DD-PBE0 on HSE06 geometries run on w-aluminum nitride, tungsten incorporated on the aluminum sublattice (WAl), charge -1, spin 2, about Cs symmetry, nucleus: N with 3 Al at 1.85 to 1.87 Å and 1 W at 2.09 Å, 2.09 Å from the atom with the most spin (remark: sensitive to the k-mesh) finished: isotropic part of the nitrogen-14 hyperfine tensor = -0.48 MHz, dipolar hyperfine coupling T of ¹⁴N (A∥ = A_iso + 2T) = -0.84 MHz, e²Qq/h (¹⁴N) = 0.70 MHz, Voronoi spin population of the atom = 0.157 electrons